{"formula": "Er1 O8 P2 Rb3", "sg": "P-3m1, trigonal", "xc": "PBEsol", "computed widest gap near the Fermi level [eV]": 3.645}
{"formula": "ordered K2.5Li0.5Sb", "sg": "R-3m, rhombohedral", "xc": "PET-OMAD-S+D3(BJ) (machine-learned potential)", "volume [Å³/atom]": 33.7}